Calculated properties

near-interface V_Ge in a SiO2/Si0.75Ge0.25(110) stack (Si0.75Ge0.25 strained to the Si lattice) (at a depth of 2.9 Å in the Si0.75Ge0.25 from interface 1, with 1 Ge + 3 Si as nearest neighbors) was studied in HISS (remark: one site in one model; the same calculation in HSE06 missed its lab check), where its thermodynamic charge transition level ε(-1/-2) referenced to the Si0.75Ge0.25 valence band maximum equals 1.12 eV.